formula & system & theory & remark & result \\
\hline
pristine W(110) & reaction HfCpCl3 → Hf(C5H5)Cl2* + Cl* (HfCpCl3 = trichloro(cyclopentadienyl)hafnium) at a full inhibitor layer of acetic acid (bound by AcOH → C2H3O2* + ½ H2; 7.4 per nm²), 1.48 nm² supercell & rev-vdW-DF2//r²SCAN+rVV10 & not checked against measurements; the inhibitors move aside, over an unknown barrier & ΔE‡ relative to the separated reactants 2.19 eV; ETS − EIS, with the adsorbed state as initial state (IS) 2.69 eV; reaction energy from the separated reactants to the adsorbed products 1.30 eV \\
GeO2 in non-crystalline form & reaction Ge-O + H2 → Ge-H + H-O of one molecule with one Ge-O bond, one representative site, d(Ge–O) = 1.74 Å, ∠Ge–O–Ge = 126°, attacked Ge bound to 4 O, leaving O to 2 Ge & r²SCAN+rVV10 & barely checked against measurements; a learned potential made the glass; probably about 0.2 eV too low, to judge by coupled cluster on molecules; reducing the cations instead may be far more favourable & transition-state energy relative to the gas-phase molecule and pristine glass 2.06 eV; activation energy relative to the molecule's lowest-energy state next to the bond 2.15 eV \\
clean TiN(100) surface & reaction Zr(NMe2)4 → C8H23N4Zr* + H* (by C-H scission, on the surface's metal atoms; Zr(NMe2)4 = tetrakis(dimethylamido)zirconium) at a full inhibitor layer of acetic acid (bound by AcOH → C2H3O2* + ½ H2; 5.6 per nm²), 1.78 nm² supercell & rev-vdW-DF2//r²SCAN+rVV10 & not checked against measurements; from a constrained structure, not a true saddle & ΔE‡ relative to the separated reactants 2.76 eV; ΔE‡ shift of the TS level by the inhibitor (inhibited − uninhibited, best site on each) 4.48 eV \\
pristine Ru(0001) & reaction HfI4 → HfI3* + I* at a full inhibitor layer of trimethoxy(propyl)silane (bound by Si(nPr)(OMe)3 → SiC6H15O3* + ½ H2; 1.9 per nm²), less one molecule per cell,, 1.57 nm² supercell & r²SCAN+rVV10 & not checked against measurements; an unconfirmed saddle & ΔE‡ relative to the separated reactants -5.07 eV; ETS − EIS, with the adsorbed state as initial state (IS) 0.11 eV; ΔE‡ shift of the TS level by the inhibitor (inhibited − uninhibited, best site on each) 0.51 eV \\
ZrSiO4 in non-crystalline form & reaction Si-O + H2O → Si-OH + H-O of one molecule with one Si-O bond, one 1.62 Å bond screened for low product energy, nearest neighbours 4 O for the attacked Si and 1 Si plus 2 Zr for the leaving O, whose remaining bonds lie 90° and 171° from this one & PBE0-D3(BJ) on r²SCAN+rVV10 geometries & barely checked against measurements; a learned potential made the glass; other bonds change too; probably about 0.2 eV too low, to judge by coupled cluster on molecules; the search is unsure in glasses with a metal; the attacked bond doesn't fully break; a higher saddle may lie on the way & transition-state energy relative to the gas-phase molecule and pristine glass 0.30 eV \\
wurtzite CoO(0001) with 5.7 bridging OH per nm² (a model of cobalt's native oxide) & reaction O-H* + Ru(tmm)(CO)3 → O-Ru(CO)3(tmm·H)* (Ru(tmm)(CO)3 = tricarbonyl(trimethylenemethane)ruthenium) at a full inhibitor layer of acetylacetone (enol) (bound by Hacac + OH* → C5H7O2* + H2O; 2.8 per nm²), less one molecule per cell,, 1.40 nm² cell & optB88-vdW//r²SCAN+rVV10 & not checked against measurements; from a constrained structure, not a true saddle; the true top may be higher; this method nearly closes the oxide's gap & ΔE‡ relative to the separated reactants 0.87 eV; ETS − EIS, with the adsorbed state as initial state (IS) 1.66 eV; ΔE‡ shift of the TS level by the inhibitor (inhibited − uninhibited, best site on each) 0.71 eV \\
pristine Cu(111) & reaction Hf(NMe2)4 → Hf(NMe2)3* + NMe2* (Hf(NMe2)4 = tetrakis(dimethylamido)hafnium) at a full inhibitor layer of hexanethiol (bound by HexSH → C6H13S* + ½ H2; 6.1 per nm²), less one molecule per cell,, 1.48 nm² supercell & optB88-vdW//r²SCAN+rVV10 & not checked against measurements; a surface atom is drawn up, over an unknown barrier; from a constrained structure, not a true saddle; its electronic state is in doubt & ΔE‡ relative to the separated reactants 3.22 eV; ETS − EIS, with the adsorbed state as initial state (IS) 4.03 eV \\
a-MoO3 surface (4.1 OH nm⁻²) representing the native oxide of molybdenum & reaction [C4H9S]* + HfCl4 → Cl* + [C4H9S]HfCl3 at a full inhibitor layer of butanethiol (bound by BuSH + OH* → C4H9S* + H2O; 4.1 per nm²), 1.46 nm² supercell & r²SCAN+rVV10 & not checked against measurements; from a constrained structure, not a true saddle; one patch of a glass that a learned potential made; the products lie above the transition state & ΔE‡ relative to the separated reactants 0.62 eV \\
a-SiO2 with a surface OH coverage of 4.1 per nm² & reaction O-H* + MoOF4 → O-MoOF3* + HF at a full inhibitor layer of (dimethylamino)trimethylsilane (bound by SiMe3(NMe2) + H* → SiC3H9* + C2H7N; 2.8 per nm²), 1.45 nm² supercell & rev-vdW-DF2//r²SCAN+rVV10 & not checked against measurements; an unconfirmed saddle; one patch of a glass that a learned potential made; the slab has a lower form & ΔE‡ relative to the separated reactants 1.16 eV; ETS − EIS, with the adsorbed state as initial state (IS) 1.56 eV; ΔE‡ shift of the TS level by the inhibitor (inhibited − uninhibited, best site on each) 1.60 eV \\
bare Co(0001) & reaction MoCl5 → MoCl4* + Cl* at a full inhibitor layer of (dimethylamino)trimethylsilane (bound by SiMe3(NMe2) → SiC5H14N* + ½ H2; 2.0 per nm²), 1.47 nm² cell & r²SCAN+rVV10 & not checked against measurements; an unconfirmed saddle; the inhibitors move aside, over an unknown barrier & ΔE‡ relative to the separated reactants -4.29 eV; ETS − EIS, with the adsorbed state as initial state (IS) 0.36 eV \\
amorphous Si3N4 with 4.3×10¹⁴ cm⁻² NH2 and 4.3×10¹⁴ cm⁻² NH & reaction [C6H4N3]* + Mo(CO)6 → [C6H4N3]Mo(CO)5* + CO at a full inhibitor layer of benzotriazole (bound by benzotriazole + NH2* → C6H4N3* + NH3; 3.4 per nm²), less one molecule per cell,, 1.16 nm² supercell & optB88-vdW//r²SCAN+rVV10 & not checked against measurements; an unconfirmed saddle; its edge-sharing tetrahedra may be unusually reactive; one patch of a glass that a learned potential made; the slab has a lower form & ΔE‡ relative to the separated reactants 0.43 eV; ETS − EIS, with the adsorbed state as initial state (IS) 1.33 eV \\
hydroxylated monoclinic ZrO2(-111) with 4.5 bridging OH nm⁻² & reaction Zr(NMe2)4 → Zr(NMe2)3* + NMe2* (Zr(NMe2)4 = tetrakis(dimethylamido)zirconium) at a full inhibitor layer of acetic acid (bound by AcOH + OH* → C2H3O2* + H2O; 4.5 per nm²), less one molecule per cell,, 1.33 nm² supercell & rev-vdW-DF2//r²SCAN+rVV10 & not checked against measurements; from a constrained structure, not a true saddle & ΔE‡ relative to the separated reactants 0.31 eV; ETS − EIS, with the adsorbed state as initial state (IS) 1.14 eV; ΔE‡ shift of the TS level by the inhibitor (inhibited − uninhibited, best site on each) 1.36 eV \\
amorphous Si2N2O & reaction Si-O + NH3 → Si-NH2 + H-O of one molecule with one Si-O bond, lowest found in a search over such bonds & r²SCAN on r²SCAN+rVV10 geometries & barely checked against measurements; a learned potential made the glass; probably about 0.2 eV too low, to judge by coupled cluster on molecules; the attacked bond doesn't fully break & transition-state energy relative to the gas-phase molecule and pristine glass 0.57 eV \\
amorphous TiO2 with 4.1 OH per nm² & reaction O-H* + Ti(NMe2)4 → O-Ti(NMe2)3* + HNMe2 (Ti(NMe2)4 = tetrakis(dimethylamido)titanium) at a full inhibitor layer of bis(dimethylamino)dimethylsilane (bound by SiMe2(NMe2)2 + H* → SiC4H12N* + C2H7N; 2.0 per nm²), less one molecule per cell,, 1.46 nm² cell & rev-vdW-DF2//r²SCAN+rVV10 & not checked against measurements; an unconfirmed saddle; one patch of a glass that a learned potential made & ΔE‡ relative to the separated reactants -0.59 eV; ETS − EIS, with the adsorbed state as initial state (IS) 0.64 eV \\
amorphous Al2O3 with 7.2 OH per nm² & reaction Mo(C6H6)2 → Mo(C6H6)* + C6H6 at a full inhibitor layer of acetylacetone (enol) (bound by Hacac + OH* → C5H7O2* + H2O; 3.6 per nm²), less one molecule per cell,, 1.11 nm² cell & r²SCAN+rVV10 & not checked against measurements; a lower path may exist; a structure isn't fully relaxed; from a constrained structure, not a true saddle; one patch of a glass that a learned potential made; the constraint may raise the top; the slab has a lower form; the true top may be higher & ΔE‡ relative to the separated reactants 1.82 eV; ΔE‡ shift of the TS level by the inhibitor (inhibited − uninhibited, best site on each) 0.91 eV \\
pristine Mo(110) & reaction Mo(cht)(CO)3 → Mo(cht)(CO)2* + CO* (Mo(cht)(CO)3 = tricarbonyl(cycloheptatriene)molybdenum) at a full inhibitor layer of butanethiol (bound by BuSH → C4H9S* + ½ H2; 5.9 per nm²), 1.54 nm² supercell & rev-vdW-DF2//r²SCAN+rVV10 & not checked against measurements; the inhibitors move aside, over an unknown barrier; the top may be a constrained point on the way into the layer & ΔE‡ relative to the separated reactants 5.78 eV; ΔE‡ shift of the TS level by the inhibitor (inhibited − uninhibited, best site on each) 10.72 eV \\
amorphous RuO2 film on Ru(0001) bearing 3.8 OH/nm² (model of the native oxide on Ru) & reaction O-H* + HfCl4 → O-HfCl3* + HCl, 1.57 nm² supercell & rev-vdW-DF2//r²SCAN+rVV10 & r2SCAN+rVV10 missed its lab check on barriers; a structure isn't fully relaxed; its electronic state is in doubt; one patch of a glass that a learned potential made & ΔE‡ relative to the separated reactants -0.66 eV \\
amorphous SiOC (9 at.% C, no H, modeled as Si42C10O64) & reaction Si-O + NH3 → Si-NH2 + H-O of one molecule with one Si-O bond, one representative site, d(Si–O) = 1.61 Å, ∠Si–O–Si = 122°, attacked Si bound to 4 O, leaving O to 2 Si & r²SCAN on r²SCAN+rVV10 geometries & barely checked against measurements; the glass is a bond-switching model; probably about 0.2 eV too low, to judge by coupled cluster on molecules & transition-state energy relative to the gas-phase molecule and pristine glass 1.78 eV; activation energy relative to the molecule's lowest-energy state next to the bond 1.93 eV \\
Si27C18O45H54 model of porous organosilicate glass (SiCOH) with two methyls for every three silicon atoms & reaction Si-O + HCl → Si-Cl + H-O of one molecule with one Si-O bond, single site chosen for a low-energy transition state: bond length 1.64 Å, Si under attack with 3 O and 1 C neighbors, departing O with 2 Si neighbors and a bond angle of 133° & r²SCAN+rVV10 & barely checked against measurements; the glass is a bond-switching model; probably about 0.2 eV too low, to judge by coupled cluster on molecules; a higher saddle may lie on the way & transition-state energy relative to the gas-phase molecule and pristine glass 0.85 eV; activation energy relative to the molecule's lowest-energy state next to the bond 1.27 eV \\
Cu2O(100) with bridging OH at an areal density of 5.6/nm², standing in for copper's native oxide & reaction HfCl4 → HfCl3* + Cl* at a full inhibitor layer of aniline (bound by aniline + OH* → C6H6N* + H2O; 4.2 per nm²), less one molecule per cell,, 1.43 nm² supercell & rev-vdW-DF2//r²SCAN+rVV10 & not checked against measurements; a lower path may exist; the top may be a constrained point on the way into the layer & ΔE‡ relative to the separated reactants -0.37 eV; ΔE‡ shift of the TS level by the inhibitor (inhibited − uninhibited, best site on each) 0.44 eV \\
a-Ta2O5 with a surface OH coverage of 4.7 per nm² & reaction O-H* + MoO2Cl2 → O-MoO2Cl* + HCl at a full inhibitor layer of (dimethylamino)trimethylsilane (bound by SiMe3(NMe2) + H* → SiC3H9* + C2H7N; 3.9 per nm²), 1.27 nm² supercell & rev-vdW-DF2//r²SCAN+rVV10 & not checked against measurements; from a constrained structure, not a true saddle; one patch of a glass that a learned potential made; the constraint may raise the top; the slab has a lower form; the true top may be higher & ΔE‡ relative to the separated reactants 2.37 eV; ETS − EIS, with the adsorbed state as initial state (IS) 2.72 eV; ΔE‡ shift of the TS level by the inhibitor (inhibited − uninhibited, best site on each) 3.50 eV \\
amorphous HfO2 with 6.7 OH per nm² & reaction HfCl4 → HfCl3* + Cl* at a full inhibitor layer of trimethoxy(phenyl)silane (bound by SiPh(OMe)3 + H* → SiC8H11O2* + CH4O; 2.5 per nm²), 1.19 nm² cell & optB88-vdW//r²SCAN+rVV10 & not checked against measurements; an unconfirmed saddle; one patch of a glass that a learned potential made & ΔE‡ relative to the separated reactants 0.95 eV; ETS − EIS, with the adsorbed state as initial state (IS) 1.92 eV; ΔE‡ shift of the TS level by the inhibitor (inhibited − uninhibited, best site on each) 2.95 eV \\
adsorbate-free Si(001)-2×1 with SB steps in the rebonded configuration & reaction Si2H6(g) → Si2H5* + H* (dissociative adsorption) at two neighbouring rebonded atoms at a step's foot (bare Si and bare Si), 4.73 nm² surface cell & HSE06-D3(BJ)//r²SCAN+rVV10 & r2SCAN+rVV10 missed its lab check on barriers; the steps were kept buckled, though a level form with spins is lower in some methods & ΔETS with reactants at infinite separation as reference -0.71 eV \\
amorphous Na2Si2O5 & reaction Na-O + H2O → Na-OH + H-O of one molecule with one Na-O bond, mean over 3 typical bonds & r²SCAN+rVV10 & barely checked against measurements; a learned potential made the glass; probably about 0.2 eV too low, to judge by coupled cluster on molecules; the search is unsure in glasses with a metal; many such bonds gave no path; at some sites the attacked bond doesn't fully break & transition-state energy relative to the gas-phase molecule and pristine glass 0.43 eV \\
phosphosilicate glass (P/Si molar ratio 0.125, simulated as Si32P4O74) & reaction Si-O + H2O → Si-OH + H-O of one molecule with one Si-O bond, one representative site, d(Si–O) = 1.62 Å, ∠Si–O–Si = 148°, attacked Si bound to 4 O, leaving O to 2 Si & r²SCAN+rVV10 & barely checked against measurements; the glass is a bond-switching model; probably about 0.2 eV too low, to judge by coupled cluster on molecules & transition-state energy relative to the gas-phase molecule and pristine glass 1.44 eV; activation energy relative to the molecule's lowest-energy state next to the bond 1.70 eV \\
amorphous WO3 with an OH density of 4.1 nm⁻², as a model of native W oxide & reaction O-[C5H13O2Si]* + Hf(NMe2)4 → O-Hf(NMe2)3* + [C5H13O2Si]NMe2 (Hf(NMe2)4 = tetrakis(dimethylamido)hafnium) at a full inhibitor layer of trimethoxy(propyl)silane (bound by Si(nPr)(OMe)3 + H* → SiC5H13O2* + CH4O; 2.0 per nm²), less one molecule per cell,, 1.46 nm² supercell & optB88-vdW//r²SCAN+rVV10 & not checked against measurements; from a constrained structure, not a true saddle; one patch of a glass that a learned potential made & ΔE‡ relative to the separated reactants 0.07 eV; ETS − EIS, with the adsorbed state as initial state (IS) 1.48 eV \\
hydrogenated amorphous silicon carbon nitride (SiCN:H) with 39 at.% H (model composition Si36N22C28H54) & reaction Si-N + NH3 → Si-NH2 + H-N of one molecule with one Si-N bond, local environment of one bond selected as typical: 1.72 Å long, 3 N and 1 C on the attacked Si, 1 H and 2 Si on the outgoing N, whose other bonds lie at 118° and 128° to it & rev-vdW-DF2 on r²SCAN+rVV10 geometries & barely checked against measurements; the glass is a bond-switching model; other bonds change too; probably about 0.2 eV too low, to judge by coupled cluster on molecules; the highest of 2 saddles & transition-state energy relative to the gas-phase molecule and pristine glass 2.94 eV; activation energy relative to the molecule's lowest-energy state next to the bond 2.53 eV \\
HfAl2O5 in non-crystalline form & reaction Al-O + H2O → Al-OH + H-O of one molecule with one Al-O bond, one representative site: d(Al–O) = 1.75 Å, attacked Al neighbors 4 O, leaving O neighbors 1 Al + 2 Hf, ∠Al–O–X = 96°, 126° from this bond & r²SCAN on r²SCAN+rVV10 geometries & barely checked against measurements; a learned potential made the glass; other bonds change too; probably about 0.2 eV too low, to judge by coupled cluster on molecules; the search is unsure in glasses with a metal; the attacked bond doesn't fully break; includes a lasting rearrangement of the glass & transition-state energy relative to the gas-phase molecule and pristine glass 1.64 eV \\
amorphous Hf2Si2O5N2 & reaction Si-N + H2O → Si-OH + H-N of one molecule with one Si-N bond, at one 1.69 Å bond picked as typical, with the attacked Si bonded to 3 O and 1 N, and the leaving N to 2 Si and 1 Hf at angles of 121° and 139° to the bond & r²SCAN on r²SCAN+rVV10 geometries & barely checked against measurements; a learned potential made the glass; probably about 0.2 eV too low, to judge by coupled cluster on molecules; the search is unsure in glasses with a metal; the attacked bond doesn't fully break & transition-state energy relative to the gas-phase molecule and pristine glass 2.29 eV \\
SiOCN (amorphous, 11 at% H, model formula Si40O40N18C10H14) & reaction Si-N + HF → Si-F + H-N of one molecule with one Si-N bond, for one typical Si–N bond of length 1.72 Å, Si bound to 2 O and 2 N, departing N bound to 3 Si, Si–N–Si angles of 118° and 118° to this bond & rev-vdW-DF2 on r²SCAN+rVV10 geometries & barely checked against measurements; the glass is a bond-switching model; other bonds change too; probably about 0.2 eV too low, to judge by coupled cluster on molecules; the highest of 2 saddles; the attacked bond doesn't fully break & transition-state energy relative to the gas-phase molecule and pristine glass 1.20 eV; activation energy relative to the molecule's lowest-energy state next to the bond 1.38 eV \\